Computed values

When B solute atom at the Σ9 (114) symmetric tilt grain boundary about the [1-10] axis in body-centred cubic Mo (most stable interstitial site, one solute atom per 0.84 nm²) is calculated with r²SCAN (remark: this method missed its lab check), the E_seg relative to an interstitial site in bulk Mo (negative if bound) is -3.45 eV.